Rh(111) [Fm-3m] with a V₃Sb(111) [Pm-3n] overlayer by r2SCAN+rVV10 → work of separation 5.22 J/m², shortest distance across 2.36 Å, contact potential -1.33 eV
GaAs(110) [F-43m] with a SrSn(010) [Cmcm] overlayer by r2SCAN+rVV10 (remark: this method failed a lab check: work of separation) → work of separation 0.82 J/m²